First-principles data

* dolomite-type BaB2TiO6, +1% axial strain in the [0001] direction: DFT (PBEsol) static dielectric constant κ 18.0; vs observed: unstrained BaB2TiO6 (R-3): static permittivity 11.5 (ceramic, at microwave frequency)
* HfMgN2 in I-42d, tetragonal: DFT (PBE) static dielectric constant κ 10.0